formula  case  theory  remark  E_seg^FS, interstitial solute from bulk MoSi2 to the MoSi2 fracture surface (negative = bound) [eV]
interstitial H at the coincidence interface of tetragonal MoSi2(110) with Ru(0001)  one solute atom per 1.24 nm², matched at 7:19 surface cells, rotated by 4.2°, Ru strained by 1.6% and 1.3%  r²SCAN  not checked against measurements; an idealized interface, with no sites tried inside the Ru; the conductor would break within itself first  -1.58